Calculated properties

trigonal Mo3HfN4 [P-3m1, trigonal], -4.5% (0001) biaxial strain by r2SCAN -> strain normal to the (0001) plane 2.683 %
hexagonal PbRh6Ge [P-6m2, hexagonal], -1.2% (0001) biaxial strain by PBE -> strain normal to the (0001) plane 0.936 %
CdCl2-type NiCl2 [R-3m, rhombohedral], +2% (0001) biaxial strain by rev-vdW-DF2 -> strain normal to the (0001) plane -1.344 %
trigonal ordered In0.5Ga0.5N [P3m1, trigonal], +1% (0001) biaxial strain by PBE -> strain normal to the (0001) plane -0.558 %
rhombohedral ordered PbZr0.6Ti0.4O3 [R3m, rhombohedral], +2.4% (0001) biaxial strain by PBE -> strain normal to the (0001) plane -1.458 %
rhombohedral AlInNSb [R3m, rhombohedral], +1% (0001) biaxial strain by LDA -> strain normal to the (0001) plane -0.708 %
rhombohedral ordered BeIr2Ga0.5Al0.5 [R-3m, rhombohedral], -0.8% (0001) biaxial strain by r2SCAN -> strain normal to the (0001) plane 0.735 %
hexagonal NiMnP [P-62m, hexagonal], -3.6% (0001) biaxial strain by LDA -> strain normal to the (0001) plane 3.102 %
trigonal Cu2Ir [P-3m1, trigonal], -3% (0001) biaxial strain by PBE -> strain normal to the (0001) plane 2.294 %
trigonal ordered Mg0.25Cd0.25Zn0.5O [P3m1, trigonal], -1.5% (0001) biaxial strain by PBEsol -> strain normal to the (0001) plane 1.465 %
trigonal ordered Hf0.2Ti0.8Se2 [P-3m1, trigonal], -1.2% (0001) biaxial strain by PBE+D3(BJ) -> strain normal to the (0001) plane 0.551 %
hexagonal Sn2Mo [P6222, hexagonal], -0.8% (0001) biaxial strain by PBEsol -> strain normal to the (0001) plane 0.515 %
hexagonal Mo2WTaSe8 [P-6m2, hexagonal], -2.4% (0001) biaxial strain by PBE+D3(BJ) -> strain normal to the (0001) plane 0.918 %
trigonal ordered Cd0.25Zn0.75S0.5Se0.5 [P3m1, trigonal], -2.4% (0001) biaxial strain by PBE -> strain normal to the (0001) plane 1.517 %
Sc2InAlN4 [R3m], +1% biaxial strain in the (0001) plane by PBEsol -> strain normal to the (0001) plane -0.454 %
rhombohedral FeBi2ScO6 [R3, rhombohedral], +1% (0001) biaxial strain by PBEsol (remark: not the ground state) -> strain normal to the (0001) plane -0.808 %